Compound, Space group, Functional, Volume [Å³ per atom]
Pa2PuS6, C2/m, r2SCAN+rVV10, 27.8